Computed values

Within HISS, P incorporated on the Si sublattice next to a C vacancy in 4H-carborundum (on the hexagonal site of Si and the quasi-cubic site of C, net spin 0 μB at charge +3 and 1 μB at charge +2, in a metastable form at charge +2) (remark: the pair isn't bound at some charges; such values missed their lab check) is found to have a relaxation energy in charge state +3, from the equilibrium geometry of charge state +2 of 0.61 eV, a Huang–Rhys factor S for relaxation in charge state +3 from the geometry of charge state +2 of 16, a 1D effective phonon energy ħΩ, charge +3, +3/+2 CCD of 34 meV, a relaxation energy in charge state +2, from the equilibrium geometry of charge state +3 of 0.61 eV, a Huang–Rhys factor S for relaxation in charge state +2 from the geometry of charge state +3 of 16 and a 1D effective phonon energy ħΩ, charge +2, +3/+2 CCD of 34 meV. Within r²SCAN+rVV10, a ferroelectric o-phase (Pca21) Hf₀.₅Zr₀.₅O₂ (001) layer between two grounded W (110) contacts (8 cation planes thick, ordered alloy, bcc W strained to fit the film, single domain, polarization counted from cubic fluorite, with Ga in place of all the outermost cations and 1/2 O removed for each outermost cation at its top interface, polarized away from the top interface) (remark: the same calculation in HSE06 missed its lab check; an interface reacted) is found to have an n-type Schottky barrier with polarisation pointing away from the interface of 2.91 eV, an n-type Schottky barrier with polarisation pointing towards the interface of 2.04 eV, a p-type SBH (polarization away from the interface) of 1.70 eV and a hole barrier Φ_h at the interface with positive bound polarization charge of 2.58 eV. An O atom (neighbours Ga at 1.81 Å (which has 4 O), In at 2.08 Å (5 O), In at 2.26 Å (5 O); 2.54 Å from the defect) at an O vacancy (charge 0; the missing O was bonded to 2 In and 1 Ga; nearest metals Ga at 1.5 Å, In at 1.8 Å, In at 2.3 Å, Ga at 3.4 Å and Ga at 3.4 Å) in a-In-Ga-O (cation ratio In:Ga = 1:2) (1 eV broadening, energy scale calibrated to ZnO's measured peak) was studied in r²SCAN with half a core hole (remark: not checked against measurements; a learned potential made the glass), where its cross section at the 1st of 5 maxima in the O K-edge NEXAFS spectrum equals 0.63 Mb, its O K-edge XANES peak height (absolute cross section, 2nd of 5 peaks) equals 1.08 Mb, its O K-edge XANES peak cross-section (peak 3 of 5) equals 0.89 Mb, its absolute height of the 4th of 5 oxygen K-edge XAS peaks equals 0.66 Mb and its absolute height of the 5th of 5 oxygen K-edge XAS peaks equals 0.63 Mb. the activated complex in the gas-phase protolytic reaction between Mo(OH)₂Cl₃ and H₂O that yields Mo(OH)₃Cl₂ and HCl (doublet path) was studied in ωB97X-D3(BJ), where its interatomic distance R(Mo-Cl) of the cleaving bond equals 2.84 Å, its Mo-Cl Mayer bond order (breaking bond) equals 0.40, its interatomic distance R(H-O) of the cleaving bond equals 1.42 Å, its H-O Mayer bond order (breaking bond) equals 0.23, its r(Mo–O) for the bond being formed equals 1.98 Å and its Mayer bond order of the forming Mo-O bond equals 0.80.